DFT results

DD-r²SCAN predicts that a cobalt dopant on a silicon site (Co_Si) in zinc-blende SiC (most stable configuration of each charge state) (remark: not checked against measurements) has an isotropic principal value of the elastic dipole (positive if it expands the crystal) (charge +1, Fermi level at the valence band top) of -0.9 eV.